1. Nb4RuPt3 (space group Pmmm, orthorhombic): r²SCAN absorptive part of the interband relative permittivity at 0.5 eV 44, absorptive part of the interband relative permittivity at 0.75 eV 30, absorptive part of the interband relative permittivity at 1 eV 28, absorptive part of the interband relative permittivity at 1.25 eV 28, absorptive part of the interband relative permittivity at 1.5 eV 29, absorptive part of the interband relative permittivity at 2 eV 30